1. langasite-type Ba3Ga3TaSi2O14(20-21) surface: DFT (r2SCAN) (remark: may be polar) E_surf 1.25 J m-2
2. RbCuBr2(20-1) surface [No. 15]: r²SCAN+rVV10 (remark: perhaps lowered by a distortion) E_surf 0.24 J m-2
3. AgCdInS3 [Cm], (001) surface: DFT (r2SCAN) E_surf 0.45 J m-2
4. AgCuAl2S4(132) surface [No. 82]: r²SCAN+rVV10 E_surf 0.83 J m-2